First-principles data

Mg11Mn2O13 in Immm, no. 71; PBEsol+DMFT at 600 K; share of the density of states projected onto magnetic ions at the poorer edge of that gap: 0.00 %
AlNiSe7Y3 in P63, no. 173; r²SCAN+DMFT at 600 K; share of the density of states projected onto magnetic ions at the poorer edge of that gap: 20 %
GaNiS7Y3 in P63, no. 173; r²SCAN+DMFT at 600 K; share of the density of states projected onto magnetic ions at the poorer edge of that gap: 30 %